DFT results

Within DFT (r2SCAN), Mg₆SnO₈ in Fm3̄m is found to have a calculated minimum direct band gap of 4.66 eV and a calculated band gap including spin-orbit coupling of 4.66 eV.
Within DFT (r2SCAN), KScMo2O8 in P-3m1 is found to have a calculated minimum direct band gap of 4.11 eV.
ZrV₂O₆ in Cm was studied in r2SCAN+U, where its calculated minimum direct band gap equals 1.25 eV.
Within DFT (r2SCAN), tetragonal Pb₃O₄ is found to have a calculated minimum direct band gap of 1.60 eV and a calculated band gap including spin-orbit coupling of 1.48 eV. Experiment gives Pb3O4 (P42/mbc) a band gap of 2.14 eV (red lead).
weberite-type La₃NbO₇ in Pnma was studied in DFT (r2SCAN), where its calculated minimum direct band gap equals 3.46 eV.
Tl₂ZrI₅Cl in I4mm was studied in r2SCAN+rVV10, where its calculated minimum direct band gap equals 1.60 eV and its calculated band gap including spin-orbit coupling equals 1.38 eV.
YCmCl₆ in C2 was studied in r2SCAN+rVV10, where its calculated minimum direct band gap equals 4.52 eV.
ZrVF₆ in Fm3̄m was studied in r2SCAN+U, where its calculated minimum direct band gap equals 2.48 eV.